Computed values

rhombohedral SnSi11 (R3) by PBEsol (remark: doubtful: the gap is so narrow that the bands may be inverted) → m_h* (harmonic average over directions) 0.251 mₑ
rhombohedral Mo6CaS8 (R-3), -0.8% [0001] uniaxial strain by revTPSS (remark: doubtful) → electronic density of states near the Fermi level (within about 0.4 eV) 0.450 states/eV per atom